Calculated properties

OH-terminated amorphous InGaZnO4 (6.9 OH nm⁻²), surface O atom (bonded to Ga and In; 1.2 Å below the adsorbate-free surface's top heavy atom) beside the adsorbed product of the step O-H* + O-AlMe(OiPr)* → (O)2Al(OiPr)* + CH4 (earlier: AlMe2(OiPr) monomer binds at O-H and loses Me as CH4), adsorbate coverage of 0.86 per nm² | r2SCAN+rVV10 (remark: one small patch, and a learned potential made the glass; the surface is metastable, as it has a lower form; the product may have lower forms) | bond distance R(O–Ga): 1.80 angstrom | bond distance R(O–In): 2.04 angstrom